Computed values

[optB86b-vdW on r2SCAN geometries] RuSi in Pm-3m, No. 221, vacancy-mediated W diffusion, Ru-site substitutional–vacancy pair, vacancy also on the Ru site (remark: the same calculation in r2SCAN missed its lab check; may not be converged with the cell's size): extrinsic diffusion activation energy (fixed vacancy concentration) = 3.60 eV
[r²SCAN] Rh in Fm-3m, No. 225, (111) cleavage through a layer of substitutional Bi on Rh sites, Bi coverage 4.0 atoms nm⁻² or 1 per 4 primitive 1×1 cells, no net cell charge, cleavage through a 2.19 Å interlayer gap (remark: not checked against measurements): change in rigid work of separation per Bi atom relative to the pure crystal = -1.80 eV, maximum traction under rigid separation = 25.6 GPa, relative change in maximum cleavage stress compared with the pristine crystal = -25.8 %
[RPBE//rev-vdW-DF2] scission of surface-bound CHCCHCC into surface-bound CHCCHC and a carbon adatom on Ir(100) (remark: not checked against measurements): reaction energy with each species adsorbed separately = -0.61 eV
[r2SCAN on HSE06 geometries] HfZrO4 in Pc, W on Hf's site next to Y on Hf's site, polar orthorhombic phase, Hf and Zr in alternate (001) planes, charge 0, spin 1/2, about C1 symmetry, nucleus: Zr with 7 O at 2.03 to 2.27 Å, 3.49 Å from the atom with the most spin (remark: hardly checked against measurements for such a metal; the isotropic part is numerically unsure by about 3 MHz; the isotropic part lacks core polarization; in a test radical the isotropic part was over 25% off the all-electron value): isotropic hyperfine parameter a for zirconium-91 = -7.48 MHz
[r2SCAN with a full core hole] amorphous multicomponent oxide with In, Ga and Zn cations in a mole ratio of 3:1:2, O atom (neighbours Ga at 1.81 Å (which has 4 O), In at 2.07 Å (6 O), In at 2.14 Å (6 O)), no defects, quench #6, broadening = 1 eV, energy calibrated to expt. ZnO peak (remark: not checked against measurements; a learned potential made the glass): O K-edge absorption cross section at the 1st of 3 peaks = 0.80 Mb, O K-edge absorption cross section at the 2nd of 3 peaks = 0.99 Mb, O K-edge XANES intensity at the top of peak 3 of 3 (as a cross section) = 0.78 Mb
[rev-vdW-DF2] saddle-point configuration for an inward B hop at the (Si,Ti)-terminated Ti₅Si₃(0001) surface, 2.1 B/nm², most stable subsurface site at depth ≤ 2.15 Å ↔ most stable site at depth 2.15–4.3 Å: lower frequency of the two B modes orthogonal to the reaction coordinate in a rigid host = 553 cm^-1, B local vibrational mode (LVM) frequency, higher of two normal to the migration path, host frozen = 558 cm^-1
[rev-vdW-DF2] amorphous SiO₂ surface model (OH coverage = 4.1 nm⁻²), band of the bend of OH bonded to Si (mixed with the motion of the slab's own bonds; the lower in wavenumber of 2 such; one mode per cell) at the reacting site before the step O-H* + SiH2I2 → O-SiH2I* + HI, cell area 1.5 nm² (remark: such values missed their lab check in r2SCAN+rVV10; one small patch, and a learned potential made the glass; less sure, as it couples to atoms that were held): band position (harmonic approximation) = 817 cm^-1
[r²SCAN] amorphous multicomponent oxide with In, Ga and Zn cations in a mole ratio of 3:1:1, In atom (bonded to 6 O; 2.11 Å from the defect) at an O vacancy (charge +2; the missing O was bonded to 2 In and 1 Ga; nearest metals Ga at 1.7 Å, In at 2.1 Å, In at 2.3 Å, In at 3.2 Å and Ga at 3.3 Å) (remark: such values missed their lab check, which had only other elements; a learned potential made the glass): ¹¹⁵In nuclear quadrupole coupling constant (C_Q) = -189 MHz, quadrupolar asymmetry parameter ηQ = 0.64
[ωB97X-D3(BJ)] the gas-phase ligand exchange Sn(N(CH3)2)4 + Si2H6 → SnH(N(CH3)2)3 + CH3N(CH3)SiH2SiH3: entropy of the singlet transition state relative to the separated reactants at 298 K and 1 bar = -188.2 J/(mol K), zero-point energy correction to the activation enthalpy from separated reactants (singlet pathway) = 10.4 kJ/mol
[rev-vdW-DF2//r2SCAN+rVV10] clean InP(110) surface, reaction Sb(CH3)3(g) → Sb(CH3)2* + CH3* (dissociative adsorption; Sb(CH3)2 goes to the P atom and CH3 to the In atom) at two bonded surface atoms (bare In and bare P), 1.47 nm² supercell (remark: not checked against measurements): initial-state adsorption energy ΔE_ads (negative if energetically favourable) = -0.98 eV, ΔE_rxn (separated reactants → product) = -1.14 eV
[r2SCAN on r2SCAN+rVV10 geometries] slab model of the orthorhombic Pbcn HfO₂ (101) surface (free-standing, 8 cation layers), indices for (a, b, c) = (4.9, 5.7, 5.2) Å, 2 H₂O(ads) per 41 Å² on each side (remark: the same calculation in r2SCAN+rVV10 missed its lab check; the bare film is only metastable): average adsorption energy E_ads per H₂O molecule, referenced to the clean slab (negative if favourable) = -1.775 eV
[harmonic transition-state theory on r2SCAN+rVV10//rev-vdW-DF2] surface reaction HCOOH_ads → HCOO_ads + H_ads on Mo(110) with 7.1 × 10¹⁴ cm⁻² of preadsorbed CO, surface cell area 1.12 nm² (remark: the same calculation in rev-vdW-DF2 missed its lab check on clean surfaces' barriers; the layer rearranges into a higher form than its reference, and a lower one may exist; any barrier to entering the layer is left out): log10 of the reactive sticking coefficient at 300 °C, neglecting site blocking by the layer = 0.0
[RPBE] diffusion of the Si vacancy along the coincidence interface of tetragonal WSi2(110) with Ti-terminated TiN(111), 4:9 coincidence cell, rotation angle 0.2°, TiN strained by 1.2% and 0.4% (remark: the same calculation in r2SCAN missed its lab check; an idealized interface): defect formation energy at the boundary minus that of the same defect in bulk WSi₂ = -0.54 eV
[rev-vdW-DF2//r2SCAN+rVV10] CoCl₂(10-14) surface with one added formula unit of CoCl₂, reaction Co* + en(g) → Co(en)* (en = ethylenediamine) at the added Co atom (originally bonded to 4 Cl), 1.49 nm² surface cell (remark: not checked against measurements; its electronic state is in doubt): ΔE_rxn for the ligand-uptake step = -2.17 eV
[HISS] α-Al₂O₃, Mg-vacancy pair (MgAl–VO), spin-polarized, total moment 0 μB at charge state +1 and 1 μB at charge state 0: total mass-weighted distortion ΔQ (+1/0) = 1.83 amu^½ Å, max. atomic displacement, +1/0 = 0.20 angstrom
[LAK on r2SCAN geometries] amorphous Ga-Zn oxide (Ga:Zn = 1:1), O atom (bonded to 1 Ga and 2 Zn; 3.65 Å from the defect) at interstitial H (charge -1; as a hydroxyl; nearest metals Zn at 2.5 Å, Ga at 2.6 Å, Ga at 2.6 Å, Zn at 2.7 Å and Zn at 2.9 Å) (remark: such values missed their lab check; a learned potential made the glass; metals trap two of the electrons): electric quadrupole coupling constant C_Q of the O-17 nucleus = 4.97 MHz
[r²SCAN] ZnTe (F-43m) with Na on 6.25% of the Zn sites (1.1×10²¹ cm⁻³), periodic array of neutral dopants, at the undoped r2SCAN+rVV10 lattice, site symmetry -43m (remark: not checked against measurements): average distance from Na to its nearest neighbors = 2.843 angstrom, deviation of the sodium position from the ideal site = 0.00 angstrom, avg. NN bond length of the replaced host atom (undoped) = 2.633 angstrom
[PBEsol on r2SCAN+rVV10 geometries] freestanding Hf₀.₅Zr₀.₅O₂ membrane with (-111) faces and 6 cation layers, derived from the monoclinic P21/c polymorph, alternating Hf and Zr layers, bare, 2 Dy and 1 V_O per 44 Å² cell with Dy substituted for Hf, dopants in the second cation layer (remark: not checked against measurements; includes a move of the O vacancy to the surface): doping energy per Dy atom, bixbyite Dy₂O₃ source and m-HfO₂ sink = 0.170 eV per Dy, doping-induced change in the vacuum level difference (dopant-side surface minus opposite surface) = -0.37 eV
[r2SCAN+rVV10] clean Si(001)-(2×1) under −3.0% biaxial strain, neutral S atom on Si's site, 2.22 nm² surface cell (remark: this method missed its lab check; its electronic state is in doubt; may include the trapping of the dopant's carrier): ΔE(9→3) under a dimer row, negative when favorable = -1.34 eV, segregation energy from the ninth to the sixth atomic layer, negative if favourable = -0.12 eV
[GGA-PBEsol] Ti-doped antipolar orthorhombic Pbca HfO₂ with 12.5% of the cation sites occupied by Ti, in-plane lattice fixed to the polar phase's (111) plane at +2% biaxial strain, most stable orientation of this phase, one Hf₂₈Ti₄O₆₄ special quasirandom structure (remark: not checked against measurements): total energy difference with respect to the Pca2_1 ferroelectric film = 5.1 meV per formula unit
[r2SCAN+rVV10] SiMe3Cl adsorbed on Ge(111), with one Cl on each top Ge atom, coverage 0.80 per nm², intact (remark: not checked against measurements): energy of adsorption, negative when adsorption is favorable = -0.30 eV
[DD-PBE0 on HSE06 geometries] zinc-blende SiGe in F-43m, Sn on Ge's site next to a vacancy of Si, an ordered alloy, charge -1, spin 1/2, about Cs symmetry, nucleus: Sn with 3 Si at 2.73 Å and 3 Ge at 2.94 to 3.02 Å, part of the defect, 3.02 Å from the atom with the most spin (remark: sensitive to the k-mesh; rough, as it's sensitive to the k-mesh; the isotropic part lacks core polarization): a_iso(¹¹⁹Sn) = 158 MHz, A_dip(¹¹⁹Sn) (A∥ = A_iso + 2A_dip) = -9.10 MHz
[DD-PBE0 on HSE06 geometries] rutile (TiO₂), Ga-vacancy pair (GaTi–VO), charge +2, spin 1/2, about C1 symmetry, nucleus: O with 2 Ti at 1.91 to 2.00 Å and 1 Ga at 1.96 Å, 2.67 Å from the atom with the most spin: ¹⁷O hyperfine coupling (Axx + Ayy + Azz)/3 = -3.16 MHz, ¹⁷O anisotropic HFCC A_aniso (A∥ = A_iso + 2A_aniso) = -5.25 MHz, ¹⁷O quadrupolar coupling constant CQ = -3.15 MHz, Voronoi atomic spin population ρ = 0.028 electrons
[r2SCAN+rVV10 on rescaled rev-vdW-DF2 geometries] bromine incorporated at one Al lattice site 2.9 Å beneath the NiAl(100) surface (Al-terminated) (remark: the same calculation in rev-vdW-DF2 missed its lab check on pure metals; the clean slab may be magnetic; run without spin, though it may be magnetic): substitution energy of Br for Al (Br referenced to gas-phase HBr minus ½ H₂, Al to solid Al) = 4.75 eV
[r2SCAN-D4//ωB97X-D3(BJ)] gas-phase ligand-exchange reaction WH₂(O)F₂ + SiH₄ → WH₃(O)F + SiH₃F (remark: not checked against measurements): ΔHr(T = 298 K) = -19.6 kJ/mol
[r2SCAN+rVV10] wurtzite-type Ga₀.₆₇Sc₀.₃₃N(0001) capacitor with C-terminated TaC(111) electrodes at zero bias, 8-cation-layer film, minority cations ordered in zigzag chains, NaCl-type TaC electrodes strained to the film's lattice, monodomain, sharp interfaces (remark: not checked against measurements): out-of-plane polarisation at the film centre normalised to the bulk value = 101 %
[r2SCAN on HSE06 geometries] GaN, W at an interstitial site (Wᵢ), charge +1, spin 1/2, about Cs symmetry, nucleus: Ga with 4 N at 1.89 to 1.98 Å and 1 W at 2.71 Å, 2.71 Å from the atom with the most spin (remark: the sign means little, as η is near 1): ⁶⁹Ga quadrupole coupling constant = -25.5 MHz
[r2SCAN+rVV10] bare Ru(0001) surface, band of the skeletal bend at CH bonded to two C and Ru (mixed with the Ru-C stretch of CH bonded to two C and Ru; the lower in wavenumber of 2 such; one mode per cell) at the reacting site after the step C5H5* → C5H4* + H* (earlier: Cp is adsorbed alone), cell area 1.0 nm² (remark: not checked against measurements; the product may have lower forms): IIR per cell (E ⊥ surface) = 0.0 km/mol
[harmonic transition-state theory on r2SCAN+rVV10//rev-vdW-DF2] dissociation of adsorbed SiFI into adsorbed SiF and adsorbed I on the Si-terminated (021) surface of ZrSi₂ (c < a < b setting) (remark: the same calculation in rev-vdW-DF2 missed its lab check on barriers): log10(kf/s⁻¹) at 200 °C = 9.5, log10(kf/s⁻¹) at 300 °C = 10.0, log10(kf/s⁻¹) at 400 °C = 10.4, log10 of the backward rate constant in site⁻¹ s⁻¹ at 300 °C and unit coverages = 1.3
[r2SCAN ΔSCF on HSE06 geometries] amorphous InGaZnO₄ with an amorphous HfO₂ overlayer, O atom (bonded to 4 Hf at 2.20 to 2.46 Å; 1.3 Å from the defect's centre; 3.0 Å into the amorphous HfO2 from the interface) at an O vacancy (charge +2; 3.7 Å into the amorphous HfO2 from the interface) in a stack (remark: atoms' shifts narrowly missed their lab check; one small model of the interface; includes a wider rearrangement of the stack): O 1s chemical shift from the average binding energy in the bulk-like region of the amorphous HfO₂ in the absence of the defect = 1.01 eV
[RPBE//rev-vdW-DF2] the reaction Sc(Me-amd)Cp2* + H* → Sc(Me-amd)(Cp)* + CpH* on Al/Sc-terminated Al3Sc(111) precovered with 6.9 H per nm², 2.03 nm² cell, Me-amd: N,N'-dimethylacetamidinate (remark: the layer rearranges into a higher form than its reference, and a lower one may exist; the search may have missed a lower arrangement of the layer; the barrier may be too low, as DFT didn't follow the whole path; DFT didn't follow the whole path; the saddle is mainly another motion than the bond's breaking): activation energy relative to the separately adsorbed reactants = 1.49 eV
[r2SCAN+rVV10] (111)-oriented silicon with H termination (1 H per surface Si), reaction Si-H* + SiH(NMe2)3 → Si-SiH(NMe2)2* + HNMe2 (ligand exchange on a hydrogen-ended surface), 1.15 nm² supercell: zero-point correction to the adsorption energy of the unreacted molecule = 0.01 eV, ZPE contribution to ΔE_rxn (separated products relative to separated reactants) = 0.06 eV